crystal, symmetry, case, measured, theory, result
Pt2Th, I4/mmm, -, -, r2SCAN+rVV10, net magnetic moment 0.0 μB/atom
thallium pentaphosphide (TlP5), Pmc2_1, -, -, DD-r2SCANH with spin-orbit coupling, calculated band gap 1.8 eV
Pt3Si2(100) surface, Cmcm, -, -, r²SCAN, work function 5.0 eV
Pd2Mg(010) surface, Pnma, sites: 1, -, "RPA, on RPBE's structures", adsorption energy of O in the RPA 0.16 eV; adsorption energy of CO in the RPA -1.19 eV; adsorption energy of O less that of CO in the RPA 1.35 eV
MoBa12Na15As16, P1, -, -, r2SCANh, calculated band gap 0.4 eV
SrSn3Te4, R-3m, -, -, r2SCAN+rVV10, net magnetic moment 0.0 μB/atom
orthorhombic zinc germanium dinitride, Pna2_1, -, -, "r2SCAN+U, scaled to measurement", energy of Mn²⁺'s emission from r2SCAN+U 2.20 eV
PuOsSi, Pnma, -, -, r²SCAN, formation energy -0.6 eV/atom
IrHf6N4, Cmcm, -, -, r²SCAN, formation energy -1.6 eV/atom
Mg3Te2Se, Cc, -, -, an optimally tuned hybrid with spin-orbit coupling, calculated band gap 3.9 eV
C54 titanium disilicide, -, -, density 4.043 g/cm³, r²SCAN, density 4.12 g/cm³; energy above competing phases 24 meV/atom; cohesive energy 5.19 eV/atom; states at Fermi level 0.35 per eV per atom
MgNa2GeO4, I-4, -, -, r²SCAN, density 3.28 g/cm³; energy above competing phases 15 meV/atom; cohesive energy 4.57 eV/atom